{"compound": "NaLi2AgIn2Ga2S8", "space_group": "C2", "method": "GGA-PBEsol", "energy of mixing from NaLiInGaS4 and LiAgInGaS4 in the I-4 structure [meV/atom]": 3.690}
{"compound": "monoclinic Hf2TiN2", "space_group": "No. 12", "method": "r²SCAN", "formation energy [eV per atom]": -1.68}
{"compound": "cubic V6AlSn", "space_group": "No. 200", "method": "TASK", "remark": "doubtful: the average over energy may be far from the value at the Fermi level itself, and can even change the other way", "density of states within about 0.4 eV of the Fermi level [states/eV per atom]": 1.306}
{"compound": "trigonal NiPd3Pt4Bi8", "space_group": "No. 164", "method": "PET-OMat-S (machine-learned potential)", "bulk modulus [GPa]": 92}